First-principles data

Compound; Case; Functional; Remark; Result
initially clean Mo(110) with 1.2 S atoms added per nm²; recoil ejection of MoS from the surface, whole MoS group kicked away from the surface along its normal, ligands shared with neighbours included, 10 Mo-Mo and 3 S-Mo surface bonds, Mo 1.66 Å below the topmost atom, 0.84 nm² slab cell at 0 K, single trajectory, 10.77 eV recoil, fragment = kicked atoms and clinging ligands, less whatever has broken away; r2SCAN molecular dynamics; -; "restoring force on the departing fragment at 173.78 fs 0.57 eV/Å; restoring force on the departing fragment at 178.03 fs 0.53 eV/Å; restoring force on the departing fragment at 233.24 fs 0.25 eV/Å"
amorphous HfO2 with fluorine, reconstructed; recoil ejection of HfF from the surface, single-trajectory MD, 17.19 eV recoil of the whole HfF group along the outward surface normal, 2 Hf-O and 3 Hf-F bonds to the surface, Hf 1.90 Å below the highest atom, 1.19 nm² cell, 0 K, departing fragment including ligands taken along by the kicked atoms and excluding any that broke off; r2SCAN molecular dynamics; a learned potential made the glass; "restoring force on the departing fragment at 168.64 fs 1.16 eV/Å; restoring force on the departing fragment at 215.41 fs 0.38 eV/Å"
β-Si3N4(0001) surface with NH2 and NH densities of 6.0 and 6.0 nm⁻², then with 0.7 nm⁻² of HF added; recoil ejection of SiF(NH2) from the surface, outward normal recoil of the entire SiF(NH2) group, E = 13.35 eV (2 Si-N bonds to the substrate, Si depth 1.57 Å from the topmost atom), 1.50 nm² lateral cell, 0 K, 1 trajectory, ejected fragment = kicked atoms + ligands carried along − any that split off; r2SCAN molecular dynamics; may be off, as the trajectory didn't conserve energy well; "restoring force on the departing fragment at 184.28 fs 0.53 eV/Å; restoring force on the departing fragment at 237.38 fs 0.94 eV/Å"
initially bare Al(110), then modified (added O: 4.4 per nm²); recoil ejection of AlO from the surface, kick along the outward normal to the group AlO as a whole with ligands that it shared with its neighbours, which has 1 Al-Al, 3 Al-O and 1 O-Al bonds to the surface and whose Al lies 0.94 Å below the highest atom, 0.90 nm² cell at 0 K, one trajectory after a recoil of 11.85 eV, the departing fragment being the kicked atoms with any ligands that hung on them, less any that have broken away; r2SCAN molecular dynamics; -; "restoring force on the departing fragment at 7.54 fs 5.30 eV/Å; restoring force on the departing fragment at 16.08 fs 6.25 eV/Å; restoring force on the departing fragment at 26.17 fs 5.23 eV/Å; restoring force on the departing fragment at 40.06 fs 3.72 eV/Å; restoring force on the departing fragment at 62.56 fs -1.56 eV/Å; restoring force on the departing fragment at 83.57 fs 2.26 eV/Å"
non-crystalline InGaZnO4 with OH, rearranged, then with added HCl at an areal density of 0.9 nm⁻²; recoil ejection of InCl from the surface, outward normal recoil of the entire InCl group, E = 10.08 eV (5 In-O bonds to the substrate, In depth 1.94 Å from the topmost atom), 1.16 nm² lateral cell, 0 K, 1 trajectory, ejected fragment = kicked atoms + ligands carried along − any that split off; r2SCAN molecular dynamics; "may be off, as the trajectory didn't conserve energy well; a learned potential made the glass"; "restoring force on the departing fragment at 14.8 fs 3.42 eV/Å; restoring force on the departing fragment at 29.8 fs 3.40 eV/Å; restoring force on the departing fragment at 47.8 fs 3.38 eV/Å; restoring force on the departing fragment at 67.3 fs 3.56 eV/Å; restoring force on the departing fragment at 94.3 fs 2.80 eV/Å; restoring force on the departing fragment at 128.8 fs 1.46 eV/Å"
initially unterminated α-Al2O3(0001) carrying O-to-2 F replacements at 7.3 per nm²; recoil ejection of AlF from the surface, collective outward surface-normal recoil of 8.921 eV on AlF with its co-shared ligands, 2 Al-O, 3 Al-F and 1 F-Al substrate bonds, Al 1.30 Å below the highest atom, 1.37 nm² cell, 0 K, one trajectory, ejecta = kicked atoms and ligands that came along, less those that separated; r2SCAN molecular dynamics; may be off, as the trajectory didn't conserve energy well; "restoring force on the departing fragment at 8.88 fs 5.32 eV/Å; restoring force on the departing fragment at 19.06 fs 3.49 eV/Å; restoring force on the departing fragment at 31.86 fs 3.12 eV/Å; restoring force on the departing fragment at 47.88 fs 0.95 eV/Å; restoring force on the departing fragment at 64.65 fs 0.62 eV/Å; restoring force on the departing fragment at 84.25 fs 1.67 eV/Å"
rearranged form of bare monoclinic ZrO2(001); recoil ejection of Zr from the surface, kick along the outward normal to the Zr atom, which has 5 Zr-O bonds to the surface and lies 0.92 Å below the highest atom, 1.07 nm² cell at 0 K, one trajectory after a recoil of 12.57 eV, the departing fragment being the kicked atoms with any ligands that hung on them, less any that have broken away; r2SCAN molecular dynamics; may be off, as the trajectory didn't conserve energy well; "restoring force on the departing fragment at 10.17 fs 5.10 eV/Å; restoring force on the departing fragment at 22.06 fs 4.51 eV/Å; restoring force on the departing fragment at 35.79 fs 3.58 eV/Å; restoring force on the departing fragment at 48.92 fs 1.54 eV/Å; restoring force on the departing fragment at 66.3 fs 4.57 eV/Å; restoring force on the departing fragment at 86.32 fs -1.15 eV/Å"